With r2SCAN+rVV10, we obtain for a substrate-free ZrO2 film 6 cation layers thick, cut parallel to the (001) plane of the antipolar Pbca crystal (indexed with a = 10.1 Å, b = 5.3 Å, c = 5.1 Å, clean slab biaxially strained by +1.5%) (remark: not checked against measurements; the k-mesh can miss a band edge) an Eea relative to the bulk conduction-band edge (mean of both sides) of 4.02 eV.
With optB86b-vdW on r2SCAN geometries, we obtain for tetragonal TiAl3 [I4/mmm] a ΔHf of -0.40 eV/atom. Measurements on TiAl3 (DO22, I4/mmm) find a formation enthalpy of -146.4 kJ/mol, or -0.3793 eV/atom (298 K).
Calculations on the reaction Ru(tmm)(CO)3 → Ru(tmm)(CO)2* + CO (Ru(tmm)(CO)3 = tricarbonyl(trimethylenemethane)ruthenium) at a full inhibitor layer of HCOOH (bound by HCOOH + NH2* → CHO2* + NH3; 4.3 per nm²), less one molecule per cell, on amorphous Si3N4 with surface densities of 4.3 NH2 and 4.3 NH per nm² (surface cell area 1.16 nm²) with r2SCAN+rVV10 (remark: not checked against measurements; its edge-sharing tetrahedra may be unusually reactive; one patch of a glass that a learned potential made; the slab has a lower form) yield a final-state energy with products adsorbed, relative to reactants at infinite separation of 0.59 eV.
Calculations on L12 TaIr3 [Pm-3m] (r2SCAN structure) with HSE06 + Boltzmann transport with a constant mean free path (remark: the same calculation in r2SCAN missed its lab check) yield an initial slope dρ_H/dB of the ordinary Hall resistivity at 295 K (negative if electron-like) of 0.424 ×10⁻¹⁰ m³/C.
Calculations on La substituting for Hf at the 180° domain wall on (100) in ferroelectric orthorhombic (Pca2_1) HfO2 (no sign change of the tetragonal X2⁻ mode, polar layers in register, net charge -1, defect at fractional position (0.5, 0, 0.5) of the nonpolar parent, wall area 51 Å² per defect, wall migration by the shift-inside path (O stays in its cation tetrahedron)) with LDA on r2SCAN+rVV10 geometries (remark: not checked against measurements; depends on the cell's width) yield a barrier to domain-wall motion in the defect-free reference, same wall area of 0.316 eV.
Calculations on wz-AlN:Mg,Ta with 25% Mg and 12.5% Ta as percentages of all cation sites ((0001)-oriented film at +1% biaxial strain, single Al30Mg12Ta6N48 special quasirandom structure) with r2SCAN+rVV10 (remark: not checked against measurements) yield a cell length a of 3.250 Å and a c of 4.999 Å.
Calculations on an O vacancy (charge +1; the missing O was bonded to 1 In, 1 Ga and 1 Zn; nearest metals Ga at 1.6 Å, Zn at 2.4 Å, In at 3.3 Å, Zn at 3.3 Å and Zn at 3.4 Å) in a-InGaZnO4 (low density, 5.24 g/cc) with HSE06 on r2SCAN geometries (remark: not checked against measurements; a learned potential made the glass; this form is never the stable one in HSE06) yield a standard deviation of the full EPR spectrum due to In, Ga and H hyperfine splittings of 105.4 mT, an rms EPR linewidth ΔB_rms (whole pattern, In, Ga and H hyperfine structure, top-contributing nucleus left out) of 7.3 mT and an effective fraction of the ~170-atom cell over which the spin is delocalised (participation ratio) of 0.025.
With HSE06, we obtain for a vacancy–H defect pair (v(Al)–H(i)) in AlN (charge state +1, total spin 3/2, point group approx. Cs) (remark: a state with opposed spins is lower; the ground state is unsure) a total spin population on the Al atoms of 0.03 electrons, a total spin population on the H atoms of 0.05 electrons and a total spin population on the N atoms of 2.93 electrons.
With r2SCAN+rVV10, we obtain for a free-standing (210) film of 12 cation layers cut from antipolar orthorhombic (Pbca) HfO2 (indexed on a 10.0 × 5.2 × 5.0 Å cell, bare) (remark: not checked against measurements; the k-mesh can miss a band edge) an Eea relative to the bulk conduction-band edge (mean of both sides) of 1.48 eV.
With optB86b-vdW, we obtain for monolayer SnSe2 on monolayer ZrSe2 (parallel, AbC AbC stacking) (stacking notation starts at the bottom, capitals mark anions, common in-plane lattice imposed on the layers) (remark: not checked against measurements) a ΔV (top vacuum − bottom vacuum) of -36.2 mV, an interlayer C-mode frequency (rigid-layer approximation) of 16.4 cm^-1 and a rigid-layer breathing mode frequency of 30.5 cm^-1.
Calculations on P21/c HfO2 with 12.5% of the cations replaced by B, charge-balanced by O vacancies at 3.12% site concentration (zero external stress, random alloy modelled by one Hf28B4O62 SQS) with LDA (remark: not checked against measurements) yield a mean optical dielectric constant of 4.65.
With PBEsol on r2SCAN geometries, we obtain for the midpoint of the slip by 1/6[11-2] on (111) in a random fcc Al0.917Zn0.083 alloy (without segregation) (remark: not checked against measurements) a generalized stacking fault energy (GSFE) of 161 mJ/m².
With TASK on r2SCAN geometries, we obtain for InGaZnO4 (space group R3m) with 4% Si substitution on the In sublattice (4.9×10²⁰ cm⁻³) (crystal with separate Ga and Zn layers, neutral dopants in a periodic supercell, undoped r2SCAN lattice parameters, without SOC) (remark: the same calculation in HSE06 missed its lab check) a calculated doping-induced band gap change between the host-like band edges of -0.063 eV.
Calculations on the reaction Mo((CH3)3CN)2(N(CH3)2)2(NH)* → Mo((CH3)3CN)2(HN(CH3)2)(N(CH3)2)N* on Mo/N-terminated β-Mo2N(001) with harmonic transition-state theory on r2SCAN+rVV10//rev-vdW-DF2 (remark: the same calculation in rev-vdW-DF2 missed its lab check on barriers; further bonds break past the saddle) yield a log10 kf(200 °C) in s⁻¹ of 4.8, a log10 kf(300 °C) in s⁻¹ of 6.1, a log10 kf(400 °C) in s⁻¹ of 7.1 and a decadic logarithm of the backward rate coefficient in s⁻¹ at 300 °C of 7.4.
With PBE0-D3(BJ)//ωB97X-D3(BJ), we obtain for the homogeneous gas reaction NiCl2 + CH3 → NiCl + CH3Cl (abstraction route) (remark: the same calculation in ωB97M-V missed its lab check on activation energies) a transition-state enthalpy at 298 K (relative to the separated reactants, doublet path, step 1 of 2) of -35.5 kJ/mol.
Calculations on the reaction C6H6N* + H2 → aniline + H* at a full inhibitor layer of aniline (bound by aniline + OH* → C6H6N* + H2O; 3.9 per nm²) on non-crystalline Ta2O5 with 4.7 surface OH groups per square nanometer (surface cell area 1.27 nm²) with ωB97M-V//r2SCAN+rVV10 (remark: r2SCAN+rVV10 missed its lab check on layers' densities and losses; one patch of a glass that a learned potential made; the slab has a lower form) yield a transition-state energy relative to the adsorbed state of 1.55 eV, a TS energy relative to separated reactants of 1.42 eV, a final-state energy with products adsorbed, relative to reactants at infinite separation of 0.77 eV, an overall reaction energy, separated reactants to separated products of 1.70 eV and a desorption energy of the gaseous by-product of 0.93 eV.